First-principles data

We ran DFT-LDA on Ge2Sc2Te5 in P-3m1, No. 164 (P-3m1 site ordering, fraction of unlike pairs = 14%) (remark: doubtful: it includes the strain energy of another functional's geometry) and found that its ΔE relative to the P-3m1 ordered structure (29% unlike pairs) is -8.473 meV atom⁻¹.